Calculated properties

Hf5TiTe6 (space group P-62m)
functional: r2SCAN-L
remark: doubtful: it includes the strain energy of another functional's geometry
mixing energy relative to TiTe and HfTe in the P6̄m2 structure: 3.307 meV/atom